RbCs$_2$I$_3$ (P$\bar{3}$m1) / r2SCAN / hole mass (harmonic mean over directions): 1.311 m_e
B$_2$PN (R3m) / LDA / hole mass (harmonic mean over directions): 0.306 m_e
I4ORbTa (C2) / rVV10 / hole mass (harmonic mean over directions): 0.803 m_e / shear modulus (Hill average): 12.40 GPa / Young's modulus (Hill average): 30.65 GPa / highest zone-centre vibration of the computed cell: 449.1 cm⁻¹ / Poisson's ratio (Hill average): 0.236
In$_2$Ag$_3$LiCl$_6$ (C2) / r2SCAN / hole mass (harmonic mean over directions): 1.232 m_e / highest zone-centre vibration of the computed cell: 305.5 cm⁻¹
Tl$_3$TeI (C2/m) / LDA / hole mass (harmonic mean over directions): 0.349 m_e
ZrHf$_2$Se$_4$S$_2$ (Cm) / mBEEF / hole mass (harmonic mean over directions): 0.697 m_e / energy of mixing from Hf2ZrS6 and Hf2ZrSe6 in the Cm structure: 2.928 meV/atom
Li$_4$NCl (R$\bar{3}$m), +1% biaxial strain parallel to (0001) / GLLB-SC (remark: doubtful) / hole mass (harmonic mean over directions): 1.233 m_e
Hg$_3$CdSnS$_5$ (R3m) / TASK / hole mass (harmonic mean over directions): 0.398 m_e
CsRbBr4 (C2/m) / r2SCAN (remark: doubtful) / hole mass (harmonic mean over directions): 1.160 m_e
ordered Sn$_{0.5}$Ge$_{0.25}$Si$_{0.25}$O$_2$ (C2/m) / r²SCAN+rVV10 / hole mass (harmonic mean over directions): 1.374 m_e
SnBa$_2$S$_4$ (P2$_1$/m) / PBEsol / hole mass (harmonic mean over directions): 0.529 m_e / shear modulus (Hill average): 11.89 GPa / Young's modulus (Hill average): 31.63 GPa / highest zone-centre vibration of the computed cell: 365.8 cm⁻¹ / Poisson's ratio (Hill average): 0.330 / longitudinal speed of sound in a polycrystal: 3.290 km/s
Zn4SeS2Te (I-4) / r2SCAN / hole mass (harmonic mean over directions): 0.386 m_e / highest zone-centre vibration of the computed cell: 302.3 cm⁻¹ / energy of mixing from Zn4Se3Te and Zn4S3Te in the I-42m structure: -1.346 meV/atom
ordered Cd$_{0.75}$Zn$_{0.25}$S$_{0.5}$Te$_{0.5}$ (R3m) / r²SCAN+rVV10 / hole mass (harmonic mean over directions): 0.285 m_e
Na$_3$TeO$_3$F$_3$ (R3) / r²SCAN+D4 (remark: doubtful) / hole mass (harmonic mean over directions): 5.625 m_e
AuBa$_2$As (R$\bar{3}$m) / LDA (VWN) (remark: doubtful) / hole mass (harmonic mean over directions): 0.776 m_e
Sr$_2$BN$_2$H (R$\bar{3}$m) / LDA (remark: doubtful) / hole mass (harmonic mean over directions): 5.198 m_e
AgBS$_2$ (I$\bar{4}$2d) / mTASK (remark: doubtful) / hole mass (harmonic mean over directions): 0.846 m_e
ZrAuInCl$_6$ (P3m1) / SCAN (remark: doubtful) / hole mass (harmonic mean over directions): 1.016 m_e
AlInSc$_4$N$_6$ (C2/m) / r2SCAN / hole mass (harmonic mean over directions): 0.535 m_e
Zn$_5$Ca$_3$S$_5$Se$_3$ (P3m1) / PBEsol / hole mass (harmonic mean over directions): 0.398 m_e
Sr4AlGa3O10 (Fmm2) / LDA (remark: doubtful) / hole mass (harmonic mean over directions): 1.429 m_e
ordered Sn$_{0.75}$Si$_{0.25}$O$_2$ (Immm) / AM05 / hole mass (harmonic mean over directions): 1.381 m_e
AgCuSO$_4$ (I$\bar{4}$) / PBEsol (remark: doubtful: the gap is so narrow that the bands may be inverted) / hole mass (harmonic mean over directions): 1.989 m_e
GaAl$_2$InBAs$_5$ (Cm) / LDA / hole mass (harmonic mean over directions): 0.161 m_e